Computed values

## Fe2Co [P-3m1, No. 164]
r2SCAN results
ΔHf: -0.11 eV/atom